Calculated properties

Compound, Symmetry, Functional, Remark, Formation enthalpy [eV per atom]
W3CrO12, I4mm, SCAN, doubtful: it includes the strain energy of another functional's geometry, -2.0
YPt2Sn2, I4/mmm, r2SCAN, -, -0.7
CsGeS3, P-1, HSE06, doubtful: it includes the strain energy of another functional's geometry, -0.7
Ni-Co-Al compound NiCo3Al4, "P4/mmm, no. 123", SCAN, doubtful: it includes the strain energy of another functional's geometry, -0.7
barium ruthenium oxide Ba3RuO6, "C2/m, no. 12", PBEsol, -, -2.2
Hf-Co-Al compound Hf3Co4Al, "R-3m, no. 166", PBEsol, -, -0.5
ordered Mg0.25Hg0.5Zn0.25Te, "Pmm2, no. 25", SCAN, doubtful: it includes the strain energy of another functional's geometry, -0.4
Cd3SnTe3S, "Cm, no. 8", PET-OMAD-S (machine-learned potential), -, -0.3